Calculated properties

- MgCd4O5 (I-4, tetragonal), -1.5% uniaxial deformation along [001]: HSE06 average lateral strain 0.675 %